* dimerized Si(100) (2×1) with a single F chemisorbed on every dimer atom, recoil ejection of F from the surface, kick 25° from the outward normal at a random open azimuth to the F atom, which has 1 F-Si bond to the surface and is outermost, 1.18 nm² cell at 0 K: r²SCAN+rVV10 on r²SCAN geometries (remark: the same calculation in r2SCAN missed its lab check on differences between elements' cohesive energies) energy cost of removing a neutral fluorine atom with all atomic positions fixed 5.76 eV
* gas-phase reaction Al(CH2CHCH2)I2 → AlHI2 + CH2CCH2: transition-state theory on ωB97M(2)//PBE0-D3(BJ) with Lindemann falloff (remark: the same calculation in ωB97M-V missed its lab check on main-group rates) log10 of the first-order rate constant in s⁻¹ at 300 °C under 100 Pa of N2 -4.6
* wurtzite GaN with Y on 8.33% of the cation sites, (0001) film at -1% biaxial strain, one quasi-random Ga44Y4N48 cell, single domain: DFT (PBEsol) (remark: the same calculation in r2SCAN+rVV10 missed its lab check) effective piezoelectric coefficient d33,f of a clamped film along the film normal 2.79 pm/V
* defect complex of Sn_Ga and F near the interface of amorphous Al2O3 on amorphous InGaZnO4, 0.6 Å into the amorphous InGaZnO4 from interface 1: HSE06 hybrid DFT (remark: one site in one model) spin-only total magnetic moment of the supercell, charge state +1 1 Bohr magnetons, highest Hirshfeld atomic spin density, on O, q = +1 0.83 Bohr magnetons
* SnAgLu (P63mc, no. 186), r2SCAN structure: HSE06 hybrid DFT areal ballistic conductance for transport normal to the (0001) plane 0.0781 ×10¹⁵ S/m², areal ballistic conductance for transport normal to the (10-10) plane 0.129 ×10¹⁵ S/m², areal ballistic conductance for transport normal to the (11-20) plane 0.133 ×10¹⁵ S/m², areal ballistic conductance for transport normal to the (10-11) plane 0.121 ×10¹⁵ S/m²
* the gas-phase reaction Hf(OMe)3(OEt) → Hf(OMe)3 + OEt: ωB97M(2)//PBE0-D3(BJ) (remark: not checked against measurements) bond dissociation enthalpy at 298 K 486.7 kJ/mol
* diffusion of the Ti self-interstitial along the coincidence interface of C54 TiSi2(001) with bcc Ta(110), matched at 6:15 surface cells, rotated by 10.7°, Ta strained by 1.6% and 0.2%, with a the shortest axis and c the longest: RPBE (remark: the same calculation in r2SCAN missed its lab check; an idealized interface; a path might leave an antisite behind) minimum migration barrier over directions, relative to the bulk value 1.44 eV, migration barrier in the easiest direction minus the bulk's, plus the segregation energy -1.59 eV
* fragmentation of surface-bound CH2OH into surface-bound CH2 and OH on the silicon-terminated (10-11) face of MoSi2 in its hexagonal form: rev-vdW-DF2 (remark: this method missed its lab check; the surface itself rearranges) transition-state energy relative to the adsorbed reactant 0.74 eV
* monoclinic (P21/c) HfO2 with Gd on 12.5% and Ti on 6.25% of cation sites and compensating vacancies on 3.12% of O sites, stress-free, one quasi-random Hf26Gd4Ti2O62 cell: r²SCAN+rVV10 average clamped static dielectric constant 18.6, smallest principal value of εr^S (static) 15.0, intermediate principal value of the clamped static dielectric tensor 19.1, highest principal static k value at fixed strain 21.6
* B(OMe)3 adsorbed on α-cristobalite SiO2(101) with 4.9 single silanols per nm², coverage 0.61 per nm², intact: ωB97M-V//r²SCAN+rVV10 (remark: the same calculation in r2SCAN+rVV10 missed its lab check) adsorption energy, defined as E(adsorbate/surface) − E(surface) − E(free adsorbate) -0.95 eV
* amorphous In-Ga-Zn oxide (In:Ga:Zn = 3:1:2), O atom (bonded to 1 In and 3 Zn; 2.69 Å from the defect) at interstitial H (charge -1; as H on metal; nearest metals In at 1.7 Å, Zn at 2.4 Å, Zn at 2.4 Å, Zn at 2.5 Å and In at 2.8 Å): LAK on r²SCAN geometries (remark: such values missed their lab check; a learned potential made the glass; usually not the lowest form at this charge) ¹⁷O QCC (C_Q) 3.94 MHz
* gaseous PdO(OH), name: hydroxooxopalladium: PBE0-D3(BJ)//ωB97X-D3(BJ) (remark: the doublet is spin-contaminated, so the true gap may differ much) electronic spin-state splitting E_doublet − E_quartet 0.22 eV
* InH(g) + e⁻ → In(g) + H⁻(g): PBE0-D3(BJ)//ωB97X-D3(BJ) (remark: not checked against measurements) thermochemical threshold Eth(0 K) 1.78 eV
* electron-induced dipolar dissociation of gaseous ZnClI into I⁻ and ZnCl⁺: PBE0-D3(BJ)//ωB97X-D3(BJ) (remark: not checked against measurements) thermochemical threshold Eth(0 K) 9.24 eV
* monoclinic HfO2 (P21/c), N on O's site next to Si on Hf's site, charge +3, at a 3-fold site of O, C1 symmetry: HSE06 at r²SCAN's lattice ⟨d(N–O)⟩ over 2 O neighbors of the defect N 1.414 angstrom, ⟨d(Si–O)⟩ over 3 O neighbors of the defect Si 1.738 angstrom
* La_Hf–V_O pair at the 180° domain wall lying in the (010) plane of the polar o-phase (Pca2₁) of Hf0.5Zr0.5O2, with the tetragonal pattern reversed and the polar layers in register, which is locally Pbca, cations ordered in planes that alternate along c, charge +1, defect at (0, 0, 0) and (-0.25, -0.25, -0.25) of the non-polar parent's cell, 3-fold O site, one defect per 53 Å² of wall, wall moving with oxygen crossing the cation plane: r²SCAN+rVV10 (remark: not checked against measurements) Eb of the pristine domain wall (same wall area) 0.743 eV